DFT results

[r2SCAN+rVV10] Bi3 Pd4 Sn1 Sr2 (P-4m2): Sr 4d projected DOS at the Fermi level (states/eV per Sr atom) = 0.41, Pd 4d projected DOS at the Fermi level (states/eV per Pd atom) = 0.32, Sn 5s projected DOS at the Fermi level (states/eV per Sn atom) = 0.11, Sn 5p projected DOS at the Fermi level (states/eV per Sn atom) = 0.53, Bi 6s projected DOS at the Fermi level (states/eV per Bi atom) = 0.054, Bi 6p projected DOS at the Fermi level (states/eV per Bi atom) = 0.56
[r2SCAN+rVV10] NbMoTe4 (C2/m): Nb 4d projected DOS at the Fermi level (states/eV per Nb atom) = 0.70, Mo 4d projected DOS at the Fermi level (states/eV per Mo atom) = 0.75, Te 5s projected DOS at the Fermi level (states/eV per Te atom) = 0.004, Te 5p projected DOS at the Fermi level (states/eV per Te atom) = 0.22